Calculated properties

ScV3B8 in P6/mmm was studied in r²SCAN, where its volume equals 8.2 Å³ per atom.
Hf₂TiO₆ in Pbcn, no. 60 was studied in the Bethe-Salpeter equation (on r²SCAN's bands), where its binding energy of the lowest singlet exciton by the Bethe-Salpeter equation equals 1.054 eV, its height of the first bright exciton above the lowest singlet equals 187 meV, its separation of the lowest singlet from the first that isn't dark equals 128 meV, its total oscillator strength of the first bright exciton equals 0.65 per nm³, its best-polarised oscillator strength of the first bright exciton equals 2.0 per nm³ and its height of the lowest singlet exciton above the lowest triplet equals 56.2 meV.